Simulation summary

- Ag3AsSe4 in Pmn21: PET-MAD-S 1.6 (machine-learned potential) Debye characteristic temperature from elastic data 159.0 K
- Ti5RhCo4 in P4/mmm: PBEsol Debye characteristic temperature from elastic data 381.8 K
- CsKCd2P2 in P-3m1: PBEsol Debye characteristic temperature from elastic data 234.6 K
- Fe2PtCo6 in C2/m: EAM (force field) Debye characteristic temperature from elastic data 290.4 K